Computed values

[HSE06 on r2SCAN geometries] reduced-density amorphous InGaZnO₄ (ρ = 4.75 g cm⁻³), Zn atom (bonded to 3 O; 3.06 Å from the defect) at an O vacancy holding one H (charge -1; as H on metal; the missing O was bonded to 1 In and 2 Ga; nearest metals Ga at 1.6 Å, Ga at 1.8 Å, In at 2.3 Å, Zn at 3.2 Å and Zn at 3.2 Å) (remark: such values missed their lab check; a learned potential made the glass; metals trap two of the electrons, and in HSE06 such forms are almost never as stable as charge +1): ⁶⁷Zn C_Q = 49.1 MHz